An In atom (bonded to 6 O at 2.12 to 2.27 Å) in amorphous In-Zn-O with In:Zn = 2:1 (sample 5, generated by quenching, no defect introduced) was studied in HSE06 on r²SCAN geometries (remark: such values missed their lab check, which had only other elements; a learned potential made the glass), where its ¹¹⁵In NQCC (C_Q) equals -155 MHz.